Calculations on BaRuN3 [C2/m] with TPSS (remark: doubtful: it includes the strain energy of another functional's geometry) yield a total energy with respect to the Pmc21 structure of 8.210 meV per atom.